DFT results

DFT-r2SCAN run on CuNi3O6 (Cmmm), (130) surface finished: surface energy = 1.70 J/m^2
AFQMC on cohesion (against r2SCAN) run on GaAlO3 (R-3) finished: ΔE_coh (AFQMC − DFT) = 0.02 eV per atom